Calculated properties

LDA gives AlGa3SbAs3 (space group Amm2) an enthalpy of mixing ΔH_mix from the Amm2 end members Ga3AlSb4 and Ga3AlAs4 of 41.16 meV atom⁻¹.
LDA gives RbBrCl2 (space group R-3m) (remark: without LO-TO splitting) a maximum zone-center phonon frequency (no LO-TO splitting) of 285 cm⁻¹.
r²SCAN gives TaIrGe (space group F-43m) a V/N of 17.9 Å³ per atom.
GGA-PBEsol gives BaTe3 (space group P-421m) a V/N of 33.0 Å³ per atom.